tetragonal Nb8Ir (space group I4/mmm) was studied in HSE12s, where its theoretical band gap equals 0.00 eV.
orthorhombic Nb2Mn2FeAl (space group Cmcm) was studied in GGA-PBEsol, where its bulk modulus equals 217 GPa.
a (11-20)-oriented rhombohedral YZnAsO surface (space group R-3m) (7.8 Å film) was studied in SevenNet-0 (machine-learned potential), where its surface energy equals 0.66 J/m².
Barium at the potassium position in trigonal K2TcF6 (space group P-3) (1 in 6) was studied in MACE-MPA-0 (machine-learned potential), where its substitution energy equals -2.37 eV.
Iridium at the silicon position (site 1 of 3) in β′-Mg9Si5 (1 in 10) was studied in TM, where its substitution energy equals 0.68 eV.
a (010)-oriented monoclinic Mg2Zn2Se3Te surface (space group Cm) (8.3 Å film) was studied in HISS, where its electron affinity equals 3.19 eV.
Within r2SCAN meta-GGA, rhombohedral ordered Rb2Se0.5Te0.5 (space group R-3m) is found to have an elastic constant C44 of 6.34 GPa, a Poisson's ratio (Hill average) of 0.315, a longitudinal speed of sound in a polycrystal of 2.608 km/s, a transverse speed of sound in a polycrystal of 1.356 km/s and an elastic Debye temperature of 124.5 K.
Gallium at the zinc position (next to 3 S and 1 Se) in hexagonal Zn3S2Se (space group P63mc) (1 in 24) was studied in r2SCAN+SOC (remark: doubtful), where its substitution energy equals 1.71 eV.